First-principles data

Q: What does hybrid DFT (HSE06) give for PdPtLiZn [No. 139] (at the lattice parameters of PdPtAuZn)?
A: The computed band gap is 0.00 eV.

Q: What does rVV10 give for C24H15F6O8SbS8 [No. 2]?
A: The lowest optical phonon at the zone centre (negative if imaginary) is -917.8 cm⁻¹.